When MgAl2Se4 [R-3m] is calculated with HSE06, the calculated energy band gap is 2.1 eV.
When tetragonal MgAg₂SiS₄ [I4̄2m] is calculated with HSE06, the calculated energy band gap is 2.6 eV.